Simulation summary

| crystal | space group | case | theory | result |
|---|---|---|---|---|
| scheelite-type strontium chromate | - | Mo_Cr center, substitution level 1/4 | hybrid DFT (HSE06) | lattice constant a 5.263 Å; lattice constant c 12.29 Å; mean distance from the doped site to its 4 nearest neighbours 1.756 Å; change in volume per atom 1.809 % |
| MgLa3Zn4 | R-3m | - | DFT (r2SCAN) | lattice constant a 5.123 Å; lattice constant c 25.99 Å; density 5.924 g/cm³; mean distance to the nearest neighbour 3.094 Å; shortest distance between two atoms 3.029 Å |